Computed values

Task: estimate the B2GP-PLYP-D3(BJ)//ωB97X-D3(BJ) result for the electron-induced loss of a singly charged hydrogen cation from gas-phase AlH₂(SiH₃) leaving neutral AlH(SiH₃) and 2 free electrons (remark: not checked against measurements).
Answer: thermochemical threshold energy at 0 K 16.99 eV

Q: What does LAK on r2SCAN geometries give for a Ga atom (bonded to 4 O; 3.86 Å from the defect) at an O vacancy holding two H (charge 0; as two H on metals; the missing O was bonded to 3 Ga; nearest metals Ga at 1.9 Å, Ga at 2.0 Å, Ga at 2.4 Å, Ga at 3.3 Å and Ga at 3.4 Å) in amorphous Ga-Zn oxide (Ga:Zn = 2:1) (remark: such values missed their lab check; a learned potential made the glass)?
A: The quadrupole coupling C_Q of ⁷¹Ga is -27.7 MHz.

Q: What does detailed balance with unit sticking on r2SCAN+rVV10//rev-vdW-DF2 give for TaBr₃ surface species on a TaSi₂(10-12) slab with silicon termination (remark: the same calculation in rev-vdW-DF2 missed its lab check on binding energies; the surface itself rearranges)?
A: The log10 of the desorption rate constant in s⁻¹ (200 °C) is -30.5, the log10 of the desorption rate constant in s⁻¹ (300 °C) is -21.9 and the log10 of the desorption rate constant in s⁻¹ (400 °C) is -15.9.

Q: What does r2SCAN+rVV10//rev-vdW-DF2 give for dissociation of adsorbed Si₂H₆ into 2 adsorbed SiH₃ on Mo(110) at a F precoverage of 10.7 nm⁻² (surface cell area 1.12 nm²) (remark: the same calculation in rev-vdW-DF2 missed its lab check on clean surfaces' barriers; the layer rearranges into a higher form than its reference, and a lower one may exist; an adsorbed state may be short-lived; it may split as it lands; the layer has a lower arrangement that the search missed; only an estimate, as no saddle converged; further bonds break past the saddle)?
A: The activation barrier from the adsorbed reactant is 0.02 eV.

Task: estimate the HSE06-D3(BJ)//r2SCAN+rVV10 result for the etch step (*Si)(*SiH)2SiH + H2O(g) + H2O(g) → (*Si)(*SiH)SiH(OH) + *SiH2 + H2O(g) (H2O breaking the Si-Si chain bond, with a second H2O as the proton's relay) on H/Si(110) at a coverage of one H on every top-layer Si atom (1.25 nm² surface cell) (remark: its k-points omit Γ, so the gap may be too wide).
Answer: lowest unoccupied level of the slab (after the step, with any gaseous product gone, relative to vacuum) -3.18 eV

Task: estimate the r2SCAN with a full core hole result for an O atom (neighbours Ga at 1.79 Å (which has 4 O), Ga at 1.88 Å (5 O), Zn at 2.01 Å (5 O)) in InGaZnO₄ quenched into the amorphous state at 270 K ps⁻¹ (1 eV broadening applied, energies calibrated with the experimental ZnO peak, for defect-free quenched realization 4 after reorganising to a lower-energy structure) (remark: not checked against measurements; a learned potential made the glass).
Answer: peak cross-section of the O K-edge absorption (1st of 2 peaks) 1.28 Mb and peak cross-section of the O K-edge absorption (2nd of 2 peaks) 0.63 Mb

Task: estimate the PBEsol on r2SCAN geometries result for the model's 5 Mo atoms bonded to eight Mo and two O in the electrode in a stack of monoclinic HfO2(010) between Mo(110) electrodes (remark: atoms' shifts narrowly missed their lab check; one small model of the interface).
Answer: mean initial-state Mo 3d binding-energy shift (relative to the mean line inside the electrode) 0.32 eV, lowest initial-state Mo 3d binding-energy shift (relative to the mean line inside the electrode) 0.21 eV and highest initial-state Mo 3d binding-energy shift (relative to the mean line inside the electrode) 0.44 eV

Q: What does PBE0-D3(BJ)/SMD//B3LYP-D4 with no outer waters give for the aqueous conversion of [Cu(C3H2O4)(H2O)2]⁻ (T-shaped, singlet, ligand bound by 1 carboxyl O) to [Cu(C3H2O4)(H2O)]⁻ (T-shaped, singlet, ligand bound by 2 carboxyl O) (balanced by liquid water; ligand, in any protonation state: malonate) (remark: not checked against measurements)?
A: The standard Gibbs energy change at 25 °C is -12.1 kJ/mol.

Q: What does harmonic transition-state theory on RPBE//rev-vdW-DF2 give for the conversion of cyclo[CH₂CH₂CH₂CH₂CH₂]* to cyclo[CH₂CH₂CH₂CH₂CH]* + H* over Si-terminated t-MoSi₂(112) (t = tetragonal)?
A: The log10 of the backward rate constant in s⁻¹ (300 °C, per site at unit coverages) is -4.9 and the log10 of the reaction probability per collision from the gas (300 °C) is -17.7.

Q: What does DLPNO-CCSD(T)/CBS//B3LYP-D4 plus ωB97M-V/SMD solvation give for Si-N bond breaking in silicon nitride (modeled by the cluster Si(NH₂)₃-NH₂) by H2O with assistance from F⁻ in aqueous solution (associative attack at 1 molar etchant, with 3 more water molecules included explicitly) (remark: this method missed its lab check; the change with temperature is unreliable; ωB97M-V's Si-N barriers are far below those from measured etch rates)?
A: The log10 of the Eyring rate per bond in s⁻¹ (80 °C, 1 mol/L of etchant) is -3.9.

Task: estimate the r2SCAN+rVV10 result for a stepped Ta(110) surface with a single Cu adatom at a close-packed step (remark: the program warned about an electronic state; the slab's magnetism may be an artefact).
Answer: energy at the step's foot relative to the terrace -0.416 eV

Task: estimate the RPBE result for F bound to a monovacancy in Ni [Fm-3m] (FM) (remark: not checked against measurements).
Answer: log10 of the vacancies per host atom needed to trap half of the F (100 °C) -34.9, log10 of the vacancies per host atom needed to trap half of the F (400 °C) -20.2 and log10 of the vacancies per host atom needed to trap half of the F (800 °C) -13.4

Task: estimate the r2SCAN meta-GGA result for Y5Ir3 [P63/mcm] (remark: the structure isn't fully relaxed).
Answer: lattice constant a 8.307 Å and lattice constant c 6.258 Å

Task: estimate the HSE06 (partly with r2SCAN force constants) + T-matrix and Boltzmann transport result for Hf on Zn's site in wurtzite ZnO [P63mc] (charge +2, no free-carrier scattering, 1e20 defects/cm³) (remark: the same calculation in r2SCAN missed its lab check on dopants that give free carriers; the change in the bonds probably reaches beyond the atoms calculated).
Answer: mean phonon-defect scattering rate from the mass change alone (1.5 THz) 5.2 ns⁻¹, mean phonon-defect scattering rate from the mass change alone (2 THz) 40 ns⁻¹, mean phonon-defect scattering rate from the mass change alone (3 THz) 36 ns⁻¹ and mean phonon-defect scattering rate from the mass change alone (4 THz) 28 ns⁻¹

Task: estimate the DD-r2SCAN result for interstitial Co in 4H-SiC [P63mc] (net spin 2 μB at charge +1 and 1 μB at charge 0, in a metastable form at charge +1) (remark: one charge is never the lowest (negative U)).
Answer: transition level above valence band (+1/0) 1.72 eV and transition level below conduction band (+1/0) 1.78 eV

Task: estimate the ωB97M-V//PBE0-D3(BJ) result for the gas-phase reaction Be(OMe)2 → BeH(OMe) + HCHO (remark: not checked against measurements).
Answer: activation enthalpy at 298 K (one step) 218.3 kJ/mol, Gibbs energy of activation at 298 K and 1 bar (one step) 227 kJ/mol, Gibbs energy of activation at 500 K and 1 bar (one step) 230 kJ/mol and Gibbs energy of activation at 700 K and 1 bar (one step) 232 kJ/mol

Q: What does HSE06 on r2SCAN geometries give for a Ga atom (bonded to 5 O; 2.56 Å from the defect) at interstitial H (charge +1; as a hydroxyl; nearest metals Ga at 2.4 Å, Ga at 2.6 Å, Ga at 2.6 Å, Ga at 2.8 Å and Ga at 3.4 Å) in amorphous Ga-Zn mixed oxide with a molar Ga-to-Zn ratio of 5:1 (remark: such values missed their lab check; a learned potential made the glass; includes a lasting rearrangement of the glass; the sign means little, as η is near 1)?
A: The quadrupole coupling C_Q of ⁷¹Ga is 18.8 MHz.

Task: estimate the ωB97M-V//ωB97X-D3(BJ) result for the gas-phase dissociation Ru(dmae)2 → Ru(dmae) + dmae (dmae: 2-dimethylaminoethoxo) (remark: not checked against measurements; a ground state's spin is unsure).
Answer: bond dissociation energy at 0 K 5.14 eV

Task: estimate the binary-encounter-Bethe (BEB) theory on Hartree-Fock orbitals with an ωB97M-V threshold result for gaseous Ru(CO)(N2) (name: carbonyl(dinitrogen)ruthenium) (remark: not checked against measurements; Hartree-Fock's electronic state may differ from DFT's).
Answer: total electron-impact ionization cross section at 50 eV 10.6 Å², total electron-impact ionization cross section at 70 eV 11.5 Å², total electron-impact ionization cross section at 100 eV 11.5 Å², total electron-impact ionization cross section at 200 eV 9.56 Å², total electron-impact ionization cross section at 500 eV 5.87 Å² and total electron-impact ionization cross section at 1000 eV 3.63 Å²

Q: What does ωB97M-V//ωB97X-D3(BJ) give for the gas-phase dissociation GeEt3Cl⁻ → GeEt2Cl + C2H5⁻ (remark: not checked against measurements; the ion is at best metastable; a dipole-bound anion wouldn't show in this basis)?
A: The dissociation energy at 0 K is 3.16 eV.

Q: What does r2SCAN+rVV10 give for a shorted FeCAP made of (111)-oriented Pca21 Hf₀.₅Zr₀.₅O₂ and Ru(0001) electrodes (6 cation planes thick, ordered alloy, hcp Ru strained to fit the film, abrupt single-domain model, polarization counted from cubic fluorite, with 1/2 H added for each outermost cation at its top interface, polarized away from the top interface, at the interface that the polarization points away from) (remark: not checked against measurements)?
A: The greatest height of the film's O beyond its outermost cations is 1.09 Å.

Q: What does DFT (PBEsol) give for As migration by the interstitial mechanism in β-Si3N4 [P63/m] (path: the lowest for long-range travel along one line, charge -1) (remark: not checked against measurements)?
A: The migration barrier is 0.29 eV, the migration volume (positive if pressure raises the barrier) is -1.5 Å³, the slope of the migration barrier with tensile biaxial strain in the (001) plane is 54 meV/%, the slope of the migration barrier with tensile strain under uniaxial stress along [100] (minimum over orientations) is -45 meV/% and the slope of the migration barrier with tensile strain under uniaxial stress along [100] (maximum over orientations) is 101 meV/%.

Q: What does r2SCAN+rVV10 give for a single Co adatom on S-covered Ru(0001) (θ_S = 0.25 ML) (remark: this method missed its lab check on metal adatoms; the added element's arrangement is assumed)?
A: The adsorption energy from the free atom (negative if bound) is -3.901 eV.

Q: What does rev-vdW-DF2 give for SiClCH₃(a) → SiCH₃(a) + Cl(a) on the Cu(111) facet (remark: this method missed its lab check)?
A: The activation barrier from the adsorbed reactant is 0.29 eV.